Simulation summary

compound  symmetry  system  functional  result
RbSbP2  No. 227  -  GGA-PBEsol  electronic DOS in a window of about ±0.2 eV centered on the Fermi energy 0.866 states/eV per atom
h-BN  No. 194  +3.6% uniaxial strain along [1-100]  DFT-LDA  strain-induced change in total energy 29.01 meV/atom; tension-positive uniaxial stress 29.46 GPa
WMoSTe3  Pmc21  +1% biaxial strain in the (001) plane  rev-vdW-DF2  electron effective mass 0.60 m_e
AlSr3N3  No. 176  on the lattice of Sr3GaN3  GGA-PBE  theoretical E_gap 0.60 eV